{"compound": "moissanite-6H (silicon carbide)", "system": "Fe-for-Si substitution (site 3 of 3), 1 in 24", "method": "r²SCAN+rVV10", "calculated widest gap near the Fermi level [eV]": 0.839, "calculated gap between filled and empty levels [eV]": 0.839, "expt.": "undoped SiC (6H, P63mc): band gap 3.0 eV (indirect)"}